KBaP (F-43m) by HSE06 -> calculated smallest direct gap 2.033 eV, median optical excitation energy 4.458 eV
alpha-NbO2 (I41/a) by vdW-DF-cx -> calculated smallest direct gap 0.537 eV
MgCd3Zn2S6 (P3m1), (11-20) plane strained biaxially by -3%, remaining dimensions unchanged by LAK -> calculated smallest direct gap 2.407 eV
C10H8I2N2Pt (C2/c), P = 1 GPa by LDA -> calculated smallest direct gap 1.505 eV